## chalcopyrite cadmium silicon phosphide
HSE06 results
theoretical energy gap: 1.98 eV
expt.: band gap = 2.21 eV (chalcopyrite, 300 K, pseudodirect, undoped)

## Y2SnTe4 in C2/m
r²SCAN+rVV10 results
theoretical energy gap: 0.62 eV

## Ca3MoO6 in P21/c, monoclinic
HSE06 results
theoretical energy gap: 3.89 eV

## Zr5Ge4 in P41212, tetragonal
r2SCAN results
theoretical energy gap: 0.00 eV

## Mg3CdO4 in Pmn21, orthorhombic
HSE06 results
theoretical energy gap: 3.74 eV

## RbLiO in Pnma, orthorhombic
HSE06 results
theoretical energy gap: 3.86 eV

## GaTiTaO6 in P42nm
DD-r²SCANH with spin-orbit coupling results
theoretical energy gap: 3.99 eV

## Mg4ZnSe5 in Cmc21
HSE06 results
theoretical energy gap: 3.40 eV

## Pb7SeCl12 in R-3, rhombohedral
HSE06 results
theoretical energy gap: 3.36 eV

## Cu2MgGeTe4 in I-42m, tetragonal
r2SCAN results
theoretical energy gap: 0.36 eV

## La2FeAlO6 in P21/c, monoclinic
r²SCAN+U results
theoretical energy gap: 2.71 eV

## dysprosium oxysulfate in C2/c, monoclinic
HSE06 results
remark: 4f levels left out
theoretical energy gap: 7.11 eV